Calculated properties

We ran HSE06 on r2SCAN+rVV10 geometries on antipolar orthorhombic (Pbca) ZrO2 with Al on 12.5% of the cation sites and compensating vacancies on 3.12% of the O sites, the dopants filling adjacent cation planes in turn normal to the polar phase's c axis (stress-free, Zr28Al4O62 cell) (remark: not checked against measurements; the polar phase is strongly distorted) and found that its relative energy (polar Pca2_1 phase = 0) is 35.8 meV per formula unit.
We ran DFT-PBEsol on vacancy-compensated Eu-doped Pca2₁ Hf0.5Zr0.5O2, Eu on 12.5% of cation sites and vacancies on 3.12% of O sites (stress-free, one quasi-random Hf14Zr14Eu4O62 cell) and found that its mean static k value at fixed strain is 25.9, its static dielectric constant for E ∥ a (long axis), clamped cell is 22.1, its strain-clamped static dielectric constant εbb is 26.3 and its static k value along the polar c axis at fixed strain is 29.2.
When the band of the twist of NH2 bonded to Hf and Si (mixed with the wag of NH2 bonded to Hf and Si; the higher in wavenumber of 2 such; one mode per cell) at the reacting site before the step N-HfCl2(NH2)* + NH3 → N-HfCl(NH2)2* + HCl (earlier: HfCl4 binds at N-H and loses Cl as HCl, then NH3 replaces the grafted group's Cl with NH2, releasing HCl) on (0001)-oriented β-Si3N4 with 6.0 NH2 and 6.0 NH surface species per nm² (1.5 nm² cell) is calculated with DFT-PBEsol (remark: such values missed their lab check in r2SCAN+rVV10), the harmonic vibrational frequency is 1079 cm⁻¹.
We ran RPBE on r2SCAN+rVV10 geometries on a shorted capacitor of polar (Pca21) ZrO2 (001) between Ti-ended TiN(111) electrodes (8 cation planes thick, rock-salt TiN strained to fit the film, abrupt single-domain model, polarization counted from cubic fluorite, with 1/2 O removed and 1/2 F added for each outermost cation at its top interface, polarized away from the top interface) (remark: the same calculation in HSE06 missed its lab check; a band edge is near the Fermi level in r2SCAN+rVV10, so carriers may spill into the film; electrons in the film probably pin an interface's barrier) and found that its φBn at the interface where P points from the electrode into the film is 0.66 eV, its n-type SBH (polarization into the interface) is 0.21 eV, its Φp (P pointing away from the interface) is 3.31 eV and its p-type Schottky barrier with polarisation pointing towards the interface is 3.76 eV.
We ran rev-vdW-DF2 on r2SCAN+rVV10 geometries on the reaction Si-O + HCl → Si-Cl + H-O of one molecule with one Si-O bond in amorphous Si4O5N2 (at one 1.62 Å bond picked as typical, with the attacked Si bonded to 3 O and 1 N, and the leaving O to 2 Si at an angle of 124° to the bond) (remark: the same calculation in r2SCAN+rVV10 missed its lab check on reaction energies; a learned potential made the glass; the attacked bond doesn't fully break) and found that its net reaction energy E_rxn (reference: molecule in vacuum and empty glass matrix, negative values favorable) is 1.49 eV.
When CoH(PF3)4(g) + 1/4 HCHO(g) → Co(s) + 4 PF3(g) + 1/4 CH4(g) + 1/4 H2O(g) is calculated with RPBE//rev-vdW-DF2 (remark: this method missed its lab check, putting depositions too far uphill), the electronic contribution to the reaction energy is 0.84 eV, the free energy of reaction, ΔGr, at 200 °C and a partial pressure of 1 bar for each gas is -1.85 eV, the free energy of reaction, ΔGr, at 300 °C and a partial pressure of 1 bar for each gas is -2.37 eV and the free energy of reaction, ΔGr, at 400 °C and a partial pressure of 1 bar for each gas is -2.88 eV.
When an additional Au atom in carbon-doped oxide (SiCOH) with one methyl per Si atom (charge 0, mean over cells' lowest sites) is calculated with HSE06 on r2SCAN geometries (remark: not checked against measurements; the glass is a bond-switching model), the solution energy relative to an isolated Au atom is 0.05 eV.
We ran RPBE//r2SCAN+rVV10 on the etch step *Ga + *NH + HF(g) + H2O(g) → *Ga-F + *NH-H + H2O(g) (HF splitting its H-F bond over Ga and NH, with H2O as the proton's relay) on (10-10)-oriented GaN with one Ga–OH bond per surface Ga and one N–H bond per surface N (0.99 nm² cell) (remark: not checked against measurements; other bonds change too) and found that its reaction energy ΔEr (free reactants → free products) is -0.43 eV, its ΔE (separated reactants → adsorbed products) is -0.70 eV and its desorption energy E_des of the volatile product is 0.26 eV.
When the etch step (*O)2SiF2 + HF(g) + H2O(g) → (*O)SiF3 + *OH + H2O(g) (HF breaking the Si-O back bond, with H2O as the proton's relay) on (0001)-oriented α-quartz (SiO2) with surface fluorine at an areal density of 9.7 atoms/nm² (1.44 nm² cell) is calculated with transition-state theory on r2SCAN+rVV10 (remark: this method missed its lab check on barriers; a barrierless path may exist; the products lie above the transition state; the saddle may be that of another motion), the log10 of the rate constant in s⁻¹ for passage from the adsorbed state through the TS at 25 °C is -1.1, the log10 of the rate constant in s⁻¹ for passage from the adsorbed state through the TS at 250 °C is 3.7 and the log10 of the rate constant in s⁻¹ for passage from the adsorbed state through the TS at 600 °C is 6.3.
When the gas-phase protolysis SiH2FI + HF → SiH2F2 + HI is calculated with ωB97M-V//ωB97X-D3(BJ) (remark: this method missed its lab check on activation energies), the enthalpic barrier at 298 K from infinitely separated reactants along the singlet reaction path is 79.0 kJ/mol.
When interstitial manganese (Mn_i) in ordered Sc0.125Al0.875N (space group Cm, #8) (an ordered alloy, with the pure elements as reservoirs) is calculated with hybrid DFT (HSE06) (remark: a lower state may be missing; a hybrid suits this metal reservoir poorly; not checked against measurements), the energy of defect formation with the Fermi level at the gap centre is 4.29 eV, the stable charge state q at midgap EF is 2 e, the ΔEf(q = +4) with the Fermi energy at the VBM is -2.79 eV, the ΔEf(q = +3) with the Fermi energy at the VBM is -2.38 eV, the ΔEf(q = +2) with the Fermi energy at the VBM is -1.05 eV and the ΔEf(q = +1) with the Fermi energy at the VBM is 2.00 eV.
We ran r2SCAN with half a core hole on an O atom (neighbours Ga at 1.75 Å (which has 3 O), Zn at 1.89 Å (4 O), Zn at 1.91 Å (4 O); 3.47 Å from the defect) at an O vacancy (charge +2; the missing O was bonded to 2 Ga and 1 Zn; nearest metals Zn at 2.0 Å, Ga at 2.2 Å, Ga at 2.9 Å, Zn at 3.3 Å and Ga at 3.5 Å) in amorphous Ga-Zn oxide (Ga:Zn = 1:1) (1 eV broadening, energy scale calibrated to ZnO's measured peak) (remark: such values missed their lab check; a learned potential made the glass) and found that its leading-edge position of the O K-edge XAS at σ_abs = 0.25 Mb is 531.97 eV, its O K-edge XAS centroid (528–548 eV) is 539.08 eV, its O K-edge XAS peak position (1st of 4 peaks) is 534.3 eV, its energy of the 2nd of 4 maxima in the oxygen K-edge X-ray absorption spectrum is 536.3 eV, its O K-edge absorption peak energy (3rd of 4 peaks) is 539.9 eV and its energy position of peak 4 of 4 in the O K-edge X-ray absorption near-edge structure is 543.2 eV.
We ran LAK on r2SCAN geometries on a Ga atom (bonded to 4 O at 1.82 to 1.88 Å) in amorphous Ga-Zn-O with Ga:Zn = 5:1 (defect-free, quenched sample 8) (remark: such values missed their lab check; a learned potential made the glass) and found that its ⁷¹Ga C_Q is 12.7 MHz.
When an extra Ni atom in amorphous silicon oxycarbide with 9% C and no H (charge -1, Fermi level at mid-gap, mean over cells' lowest sites) is calculated with r2SCAN+rVV10 on r2SCAN geometries (remark: not checked against measurements; the glass is a bond-switching model), the E_sol vs. bulk Ni is 2.97 eV and the solution energy relative to an isolated Ni atom is -1.88 eV.
We ran PBEsol on rescaled r2SCAN geometries on an isolated 1.13 nm thick (11-20) slab of molybdenum phosphide (space group P-6m2, #187) (7 atomic layers, with 5.6 N atoms/nm² adsorbed in an ordered layer on the top face, 300 K, current along [0001]) (remark: not checked against measurements; functionals differ widely on its moments) and found that its ballistic conductance normalised to width is 7.05 G₀/nm, its G_ballistic/A is 0.486 ×10¹⁵ S/m², its bulk-normalized ballistic conductance per area is 0.640 and its CRTA conductivity divided by the bulk value at identical τ is 0.234.
We ran RPBE//r2SCAN+rVV10 on the reaction Ru(EtCp)2 → Ru(EtCp)* + EtCp* (dissociative adsorption) on bare Ir(111) (1.02 nm² cell) (remark: not checked against measurements) and found that its reaction energy relative to the separated reactants is 0.15 eV and its E_rxn at the most stable site found (product vs. separated reactants) is 0.12 eV.
We ran r2SCAN+rVV10 on the reaction CH3(g) + H* → CH4(g) (abstraction by a radical) at a surface Ge atom next to Ge on H-terminated Si(001)-(2×1) (2.36 nm² cell) (remark: its k-points omit Γ, so the gap may be too wide) and found that its vacuum-aligned highest occupied eigenvalue of the initial slab is -5.38 eV, its vacuum-referenced LUMO level of the slab prior to the reaction is -3.39 eV and its top of the slab's occupied states referenced to vacuum after the step once any gaseous product has left is -5.11 eV.
When solid Hf(C12H28N2Si2)2 (C12H28N2Si2 has SMILES C[Si](C)(C)[N-]C1CCCCC1[N-][Si](C)(C)C) (molecular crystal, space group P31, 3 formula units per primitive cell, hypothetical packing copied from the Zr analogue) is calculated with rev-vdW-DF2, the mass density is 1.362 g/cm³, the lattice constant a is 10.271 Å and the lattice constant c is 27.692 Å.
We ran rev-vdW-DF2 on the first-order saddle point for F diffusion into the stepped Mo(321) surface (the most weakly bound atom of an adsorbed layer of 10.8 F atoms/nm² (6 per cell), with the others left on the surface, between its most stable site up to 2.15 Å deep and that 2.15 to 4.3 Å deep) and found that its height h of F above the top atoms of the bare surface is -3.41 Å, its minimum F–Mo interatomic distance is 1.97 Å, its r(F···F) to the closest other F in the layer is 4.04 Å and its Bader effective charge of F is -0.82 e.
We ran r2SCAN+rVV10 on the reaction O-H* + SiCl4 → O-SiCl3* + HCl (first ligand exchange) on chlorinated α-Al2O3(0001) with 5.1 terminal Cl and 5.1 bridging OH per nm² (1.37 nm² cell) (remark: this method missed its lab check on barriers) and found that its activation energy from the adsorbed state is 3.09 eV, its transition-state energy relative to the separated reactants is 2.84 eV, its reverse activation barrier Ea,r with respect to the adsorbed products is 1.10 eV and its overall ΔE‡ including the desorption step (greatest rise from any state to any that follows it) is 3.09 eV.
When the reaction O-H* + SiH2Cl2 → O-SiH2Cl* + HCl (first ligand exchange) on hydroxylated anatase TiO2(001), with 4.7 terminal OH per nm² (1.28 nm² cell) is calculated with RPBE//r2SCAN+rVV10 (remark: r2SCAN+rVV10 missed its lab check on barriers; other bonds change too; the saddle covers only part of the step), the transition-state energy relative to the separated reactants is 0.85 eV and the Ea,overall incl. desorption (largest energy increase from any state to a later one) is 0.85 eV.
When a C atom (bonded to O and Mo, and to N of the surface; C-O 1.29 Å, C-Mo 2.20 Å, C-surface N 1.44 Å) of intact adsorbed Mo(CO)6 on bare (10-10) face of AlN (coverage 1.08 per nm²) is calculated with PBEsol ΔSCF on r2SCAN+rVV10 geometries (remark: its lab check passed, but had no case like this; a bond of the surface opens; less sure, as electrons probably drifted into a level that the hole pulls down), the C 1s core-level binding energy (CLBE, from the surface's pre-adsorption vacuum level, aligned to one measured peak) is 291.25 eV.
We ran DFT (r2SCAN) on a Zn atom (bonded to 5 O; to 4 O without the defect; 3.82 Å from the defect) at interstitial H (charge +1; as a hydroxyl; nearest metals Zn at 2.4 Å, Zn at 2.5 Å, Zn at 2.5 Å, In at 2.8 Å and Zn at 2.9 Å) in amorphous In-Zn-O with In:Zn = 2:1 (remark: such values missed their lab check; a learned potential made the glass) and found that its ⁶⁷Zn NMR quadrupolar coupling parameter C_Q is 20.7 MHz and its electric-field-gradient (EFG) asymmetry η is 0.53.
We ran LAK on r2SCAN geometries on an O atom (bonded to 3 In and 1 Zn; 2.91 Å from the defect) at an O vacancy holding one H (charge +1; as H on metal; the missing O was bonded to 3 In; nearest metals In at 2.1 Å, In at 2.2 Å, In at 2.6 Å, Ga at 2.7 Å and Ga at 3.2 Å) in amorphous In-Ga-Zn oxide (In:Ga:Zn = 2:1:3) (remark: such values missed their lab check; a learned potential made the glass) and found that its ¹⁷O C_Q is 2.18 MHz.